Computed values

β-Li3TaO4 (C2/c), electrons; r2SCAN with spin–orbit coupling; Seebeck coefficient at 900 K and a carrier concentration of 1e+18 cm⁻³: -812 μV K⁻¹; Seebeck coefficient at 900 K and a carrier concentration of 1e+19 cm⁻³: -614 μV K⁻¹; Seebeck coefficient at 900 K and a carrier concentration of 1e+20 cm⁻³: -416 μV K⁻¹; Seebeck coefficient at 900 K and a carrier concentration of 1e+21 cm⁻³: -222 μV K⁻¹
spinel zinc indate, holes in the valence band; r2SCAN with spin–orbit coupling (remark: The holes are so heavy that they may hop rather than move in bands, which the calculation assumes); Seebeck coefficient at 900 K and a carrier concentration of 1e+18 cm⁻³: 919 μV K⁻¹; Seebeck coefficient at 900 K and a carrier concentration of 1e+19 cm⁻³: 721 μV K⁻¹; Seebeck coefficient at 900 K and a carrier concentration of 1e+20 cm⁻³: 522 μV K⁻¹; Seebeck coefficient at 900 K and a carrier concentration of 1e+21 cm⁻³: 323 μV K⁻¹
B2GaO6Sc (#148), free carriers (electrons); HSE06 with spin–orbit coupling; Seebeck coefficient at 900 K and a carrier concentration of 1e+18 cm⁻³: -855 μV K⁻¹; Seebeck coefficient at 900 K and a carrier concentration of 1e+19 cm⁻³: -657 μV K⁻¹; Seebeck coefficient at 900 K and a carrier concentration of 1e+20 cm⁻³: -459 μV K⁻¹; Seebeck coefficient at 900 K and a carrier concentration of 1e+21 cm⁻³: -265 μV K⁻¹
AgGaSe4Zn2 (#121), holes in the valence band; HSE06 with spin–orbit coupling; Seebeck coefficient at 900 K and a carrier concentration of 1e+18 cm⁻³: 695 μV K⁻¹; Seebeck coefficient at 900 K and a carrier concentration of 1e+19 cm⁻³: 497 μV K⁻¹; Seebeck coefficient at 900 K and a carrier concentration of 1e+20 cm⁻³: 305 μV K⁻¹; Seebeck coefficient at 900 K and a carrier concentration of 1e+21 cm⁻³: 143 μV K⁻¹
6H-cadmium iodide (#164), free carriers (electrons); r2SCAN with spin–orbit coupling; Seebeck coefficient at 900 K and a carrier concentration of 1e+18 cm⁻³: -661 μV K⁻¹; Seebeck coefficient at 900 K and a carrier concentration of 1e+19 cm⁻³: -463 μV K⁻¹; Seebeck coefficient at 900 K and a carrier concentration of 1e+20 cm⁻³: -268 μV K⁻¹; Seebeck coefficient at 900 K and a carrier concentration of 1e+21 cm⁻³: -102 μV K⁻¹
Ba2MoO6Sr (#87), free carriers (electrons); r2SCAN with spin–orbit coupling; Seebeck coefficient at 900 K and a carrier concentration of 1e+18 cm⁻³: -729 μV K⁻¹; Seebeck coefficient at 900 K and a carrier concentration of 1e+19 cm⁻³: -531 μV K⁻¹; Seebeck coefficient at 900 K and a carrier concentration of 1e+20 cm⁻³: -335 μV K⁻¹; Seebeck coefficient at 900 K and a carrier concentration of 1e+21 cm⁻³: -152 μV K⁻¹
HgS3Zn2 (#43), holes in the valence band; r2SCAN with spin–orbit coupling; Seebeck coefficient at 900 K and a carrier concentration of 1e+18 cm⁻³: 727 μV K⁻¹; Seebeck coefficient at 900 K and a carrier concentration of 1e+19 cm⁻³: 529 μV K⁻¹; Seebeck coefficient at 900 K and a carrier concentration of 1e+20 cm⁻³: 332 μV K⁻¹; Seebeck coefficient at 900 K and a carrier concentration of 1e+21 cm⁻³: 148 μV K⁻¹
As2BRb3 (#15), free carriers (electrons); HSE06 with spin–orbit coupling; Seebeck coefficient at 900 K and a carrier concentration of 1e+18 cm⁻³: -617 μV K⁻¹; Seebeck coefficient at 900 K and a carrier concentration of 1e+19 cm⁻³: -421 μV K⁻¹; Seebeck coefficient at 900 K and a carrier concentration of 1e+20 cm⁻³: -241 μV K⁻¹; Seebeck coefficient at 900 K and a carrier concentration of 1e+21 cm⁻³: -90 μV K⁻¹